At the DFT-r2SCAN level, TiNb5C4 in C2/m, no. 12 shows a density of 7.24 g/cm³, an energy above competing phases of 46 meV/atom, a cohesive energy of 7.39 eV/atom and a states at Fermi level of 0.38 per eV per atom. According to DFT-r2SCAN, Pd5TlP in P4/mmm, no. 123 has a density of 11.46 g/cm³, an energy above competing phases of -39 meV/atom, a cohesive energy of 4.15 eV/atom and a states at Fermi level of 0.15 per eV per atom. At the DFT-r2SCAN level, Fe3Ni13 in Im-3m, no. 229 shows a density of 8.96 g/cm³, an energy above competing phases of 10 meV/atom, a cohesive energy of 4.74 eV/atom and a states at Fermi level of 0.71 per eV per atom. At the DFT-r2SCAN level, Ir2BeAl in Fm-3m, no. 225 shows a density of 14.30 g/cm³, an energy above competing phases of 23 meV/atom, a cohesive energy of 6.24 eV/atom and a states at Fermi level of 0.21 per eV per atom.